First-principles data

Ti2CN (space group I41/amd), Zr migration by the vacancy mechanism, an ordered alloy, on Ti's site, paired with a vacancy of Ti by DFT-r2SCAN (remark: this method missed its lab check) → Q at fixed vacancy concentration 4.52 eV
NbB2 (space group P6/mmm), Y migration by the vacancy mechanism, on Nb's site, paired with a vacancy of Nb by DFT-r2SCAN (remark: this method missed its lab check; the ideal crystal is unstable in this method) → Q at fixed vacancy concentration 5.95 eV
MoP (space group P-6m2), Cd migration by the vacancy mechanism, on P's site, paired with a vacancy of P by optB86b-vdW on r2SCAN geometries (remark: the same calculation in r2SCAN missed its lab check) → Q at fixed vacancy concentration 1.76 eV
niobium trialuminide (space group #139), Ta diffusing by the vacancy mechanism, occupying the Al lattice site, associated with a missing Al atom by RPBE on r2SCAN geometries (remark: the same calculation in r2SCAN missed its lab check; an upper bound) → Q at fixed vacancy concentration 0.83 eV
titanium disilicide (space group #63), Rh diffusing by the vacancy mechanism, replacing titanium, paired with a titanium vacancy, with a < c < b by RPBE on r2SCAN geometries (remark: the same calculation in r2SCAN missed its lab check) → Q at fixed vacancy concentration 3.76 eV
hafnium diboride (space group #191), Mg diffusing by the vacancy mechanism, occupying the Hf lattice site, associated with a missing Hf atom by DFT-r2SCAN (remark: this method missed its lab check; may not be converged with the cell's size) → Q at fixed vacancy concentration 6.17 eV
PtAl2 (space group Fm-3m), Ge migration by the vacancy mechanism, on Al's site, paired with a vacancy of Al by optB86b-vdW on r2SCAN geometries (remark: the same calculation in r2SCAN missed its lab check) → Q at fixed vacancy concentration 0.95 eV
niobium disilicide (space group #180), Ir diffusing by the vacancy mechanism, occupying the Nb lattice site, associated with a missing Nb atom by RPBE on r2SCAN geometries (remark: the same calculation in r2SCAN missed its lab check; an upper bound) → Q at fixed vacancy concentration 4.36 eV
AlMo3 (space group #223), Ta diffusing by the vacancy mechanism, occupying the Mo lattice site, associated with a missing Mo atom by PBEsol on r2SCAN geometries (remark: the same calculation in r2SCAN missed its lab check; an upper bound) → Q at fixed vacancy concentration 3.54 eV
Al3Ru2 (space group #139), Sc diffusing by the vacancy mechanism, occupying the Ru lattice site, associated with a missing Ru atom by optB86b-vdW on r2SCAN geometries (remark: the same calculation in r2SCAN missed its lab check; a structure wasn't relaxed in its final electronic state; an upper bound) → Q at fixed vacancy concentration 2.61 eV
tantalum carbide (space group #225), Be diffusing by the vacancy mechanism, occupying the Ta lattice site, associated with a missing Ta atom by PBEsol on r2SCAN geometries (remark: the same calculation in r2SCAN missed its lab check; the lowest pair isn't fully relaxed) → Q at fixed vacancy concentration 4.40 eV
pentatitanium trisilicide (space group #193), Cr diffusing by the vacancy mechanism, occupying the Ti lattice site, associated with a missing Ti atom by optB86b-vdW on r2SCAN geometries (remark: the same calculation in r2SCAN missed its lab check) → Q at fixed vacancy concentration 2.99 eV
Nb4N3 (space group #139), Re diffusing by the vacancy mechanism, occupying the Nb lattice site, associated with a missing Nb atom by DFT-r2SCAN (remark: this method missed its lab check) → Q at fixed vacancy concentration 3.55 eV
diniobium nitride (space group #162), Os diffusing by the vacancy mechanism, occupying the Nb lattice site, associated with a missing Nb atom by PBEsol on r2SCAN geometries (remark: the same calculation in r2SCAN missed its lab check) → Q at fixed vacancy concentration 2.73 eV
tungsten carbide (space group #187), Pt diffusing by the vacancy mechanism, occupying the C lattice site, associated with a missing C atom by PBEsol on r2SCAN geometries (remark: the same calculation in r2SCAN missed its lab check; an upper bound) → Q at fixed vacancy concentration 2.80 eV
niobium nitride (space group #187), Pt diffusing by the vacancy mechanism, occupying the N lattice site, associated with a missing N atom by RPBE on r2SCAN geometries (remark: the same calculation in r2SCAN missed its lab check) → Q at fixed vacancy concentration 2.54 eV